crystal, system, theory, remark, result
amorphous InGaZnO4 of low density (4.75 g/cm³), O atom (of those within 4 Å) whose 1s level changes most at an O vacancy holding one H (charge -1; with two electrons trapped on metals), r²SCAN, such values missed their lab check; a learned potential made the glass; some sites may ionize in a larger cell; some sites aren't minima in HSE06; some sites include a lasting rearrangement of the glass; most sites are probably less stable than at charge +1, "size of the quadrupole coupling C_Q of ¹⁷O (mean over the 6 sites where it's bonded to 1 In, 1 Ga and 1 Zn) 4.95 MHz"
amorphous Ga2O3, O atom (of those within 4 Å) whose 1s level changes most at an O vacancy holding two H (charge 0), LAK on r2SCAN geometries, such values missed their lab check; a learned potential made the glass, "unsigned ¹⁷O QCC (C_Q), avg. of 4 sites 5.40 MHz; smallest absolute ¹⁷O quadrupole coupling constant C_Q among 4 sites 4.88 MHz; largest absolute ¹⁷O quadrupole coupling constant C_Q among 4 sites 6.13 MHz; 1σ dispersion in the magnitude of C_Q (e²qQ/h) for ¹⁷O over 4 sites 0.55 MHz"